Computed values

Task: estimate the r2SCAN+U result for nickel dichromate (space group P2₁/c, #14).
Answer: max. atomic moment 1.66 μB, spontaneous magnetization 0.14 T and energy advantage of parallel spin alignment over the best alternative arrangement 1 meV per magnetic atom

Task: estimate the r2SCAN+U result for ZnNi4O8 (space group P63mc).
Answer: max. atomic moment 1.52 μB, spontaneous magnetization 0.19 T and energy advantage of parallel spin alignment over the best alternative arrangement 7.1 meV per magnetic atom

Q: What does r2SCAN+U give for K3Ni2O4 (space group Cmcm)?
A: The max. atomic moment is 0.79 μB, the spontaneous magnetization is 0.00 T and the energy advantage of parallel spin alignment over the best alternative arrangement is -1.2 meV per magnetic atom.

Task: estimate the r2SCAN+rVV10 result for 2H-tantalum disulfide (remark: the magnetic order is undecided).
Answer: max. atomic moment 0.30 μB and magnitude of the spin polarisation of the Fermi-level density of states 52 %

Q: What does r2SCAN meta-GGA give for BaTiHO2 (space group P4/mmm)?
A: The max. atomic moment is 0.62 μB, the spontaneous magnetization is 0.00 T, the magnitude of the spin polarisation of the Fermi-level density of states is 0.00 % and the energy advantage of parallel spin alignment over the best alternative arrangement is -20 meV per magnetic atom.

Q: What does r2SCAN meta-GGA give for NaPd₂PtO₆ (space group Cmmm, #65) (remark: the magnetic order is undecided)?
A: The max. atomic moment is 0.23 μB, the spontaneous magnetization is 0.06 T, the magnitude of the spin polarisation of the Fermi-level density of states is 62 % and the energy advantage of parallel spin alignment over the best alternative arrangement is 0.0 meV per magnetic atom.

Q: What does r2SCAN+U give for CuBe₄O₅ (space group P4̄m2, #115)?
A: The max. atomic moment is 0.64 μB, the spontaneous magnetization is 0.00 T and the energy advantage of parallel spin alignment over the best alternative arrangement is -23 meV per magnetic atom.

Task: estimate the r2SCAN meta-GGA result for TiTa₆MnFe₈Sb₈ (space group F4̄3m, #216).
Answer: max. atomic moment 3.65 μB, spontaneous magnetization 0.03 T, magnitude of the spin polarisation of the Fermi-level density of states 100 % and energy advantage of parallel spin alignment over the best alternative arrangement 9 meV per magnetic atom